Simulation summary

Zr2CoNi3Ge3 in Amm2 by HSE12s → density of states within about 0.4 eV of the Fermi level 0.434 states/eV per atom
tetragonal Mn2B in I4/mcm, Co atom occupying a Mn lattice site (CoMn), 1/16 substitution by LDA → density of states within about 0.4 eV of the Fermi level 1.048 states/eV per atom, largest spin moment on one atom 0.004 μB
L12 Ni3Al, Pb atom occupying a Ni lattice site (PbNi), 16.7% Pb-doped by WC → density of states within about 0.4 eV of the Fermi level 0.587 states/eV per atom, net spin moment of the cell 0.000 μB, largest spin moment on one atom 0.000 μB
orthorhombic Ta5V5Si6 in Amm2 by HISS → density of states within about 0.4 eV of the Fermi level 0.417 states/eV per atom
cubic YIn3N4 in Pm-3m, C atom occupying a N lattice site (CN) (next to 6 In), 6.25% C-doped by r²SCAN → density of states within about 0.4 eV of the Fermi level 0.300 states/eV per atom
tetragonal TaWNb2Si4P4 in I4mm by TASK → density of states within about 0.4 eV of the Fermi level 0.191 states/eV per atom
Ti6RhCu in Fmmm, Ni substituting for Cu, 1 in 4 by PBEsol → density of states within about 0.4 eV of the Fermi level 1.041 states/eV per atom
Mo3Re2S7Te3 in Cm, neutral S-on-Re antisite (site 1 of 2), 30-atom cell by rVV10 → density of states within about 0.4 eV of the Fermi level 0.232 states/eV per atom
hexagonal Hf4ZnN2S in P-6m2, neutral N vacancy (VN), 32-atom simulation cell by HSE06 → density of states within about 0.4 eV of the Fermi level 0.343 states/eV per atom
rhombohedral CaMg2LaAg4 in R-3m, neutral Ag-on-Ca antisite (AgCa), 32-atom simulation cell by LDA → density of states within about 0.4 eV of the Fermi level 0.526 states/eV per atom
orthorhombic Mg2CdSc3Ta3 in Fmm2 by v2-sregTM (remark: doubtful: the average over energy may be far from the value at the Fermi level itself, and can even change the other way) → density of states within about 0.4 eV of the Fermi level 0.645 states/eV per atom
orthorhombic AuCuAl in Ama2, neutral Cu vacancy (VCu), 36-atom simulation cell by LDA → density of states within about 0.4 eV of the Fermi level 0.266 states/eV per atom
orthorhombic TiWPt2Al4 in Pmm2, Pb atom occupying an Al lattice site (PbAl) (site 2 of 4), 1/16 substitution by PBEsol → density of states within about 0.4 eV of the Fermi level 0.568 states/eV per atom
ε-Co3N by HSE06 (remark: doubtful: the cell isn't fully relaxed) → density of states within about 0.4 eV of the Fermi level 0.200 states/eV per atom, spin polarisation near the Fermi level -67.73 %, largest spin moment on one atom 2.110 μB
tetragonal Ca2BiO4 in I4_1/amd by HSE06 → density of states within about 0.4 eV of the Fermi level 0.333 states/eV per atom
rhombohedral Mo3S3I in R-3 by r²SCAN → density of states within about 0.4 eV of the Fermi level 0.571 states/eV per atom
enargite-type Cu3SbS4, Cr atom occupying a Cu lattice site (CrCu) (site 1 of 2), 1/12 substitution by HSE06 (remark: doubtful: the cell isn't fully relaxed) → density of states within about 0.4 eV of the Fermi level 0.114 states/eV per atom
monoclinic NbAsTe in C2/m by MS-PBEl → density of states within about 0.4 eV of the Fermi level 0.606 states/eV per atom
tetragonal W2B in I4/mcm, Ga atom occupying a B lattice site (GaB), 1/8 substitution by LDA → density of states within about 0.4 eV of the Fermi level 0.555 states/eV per atom
tetragonal ordered Mg0.5Zn0.5La2 in P4/mmm by PBEsol → density of states within about 0.4 eV of the Fermi level 1.199 states/eV per atom
E-phase TiNiSi by PBEsol → density of states within about 0.4 eV of the Fermi level 0.529 states/eV per atom
hexagonal ScAgGa in P-6m2, neutral Sc vacancy (VSc), 36-atom simulation cell by r²SCAN-L → density of states within about 0.4 eV of the Fermi level 0.579 states/eV per atom
hexagonal Zr2Ti3Al in P-62c by SCAN+rVV10 → density of states within about 0.4 eV of the Fermi level 1.159 states/eV per atom
monoclinic La4IrPdTe2 in P2/m, neutral C interstitial (C_i), 32-atom simulation cell by vdW-DF2 → density of states within about 0.4 eV of the Fermi level 0.601 states/eV per atom